{"formula": "BaGd2Te4", "sg": "Pnma, #62", "case": "neutral Gd monovacancy", "xc": "r2SCAN meta-GGA", "change of the net moment by a vacancy [μB]": 7.15}
{"formula": "LiCoAs", "sg": "P4/nmm, #129", "xc": "DFT (PBEsol)", "shear modulus [GPa]": 37, "Young's modulus [GPa]": 94}